We ran PBEsol ΔSCF on r2SCAN+rVV10 geometries on a surface Co atom (bonded to 9 Co, and to N of the adsorbate; 0.2 Å above the adsorbate-free surface's top heavy atom; one of 2 alike) beside intact adsorbed N2O on clean Co(0001) surface (coverage 1.19 × 10¹⁴ cm⁻²) (remark: its calibration, in a metal, may not carry over; at best metastable, as a reacted form is lower; about the mean of a spin-split line) and found that its Co 2p3/2 core-level binding energy relative to EF (calibrated against one experimental peak) is 778.23 eV.